First-principles data

Crystal, Symmetry, Method, Formation enthalpy [eV per atom]
Ga2B2N3As, "P3m1, No. 156", rev-vdW-DF2, -0.2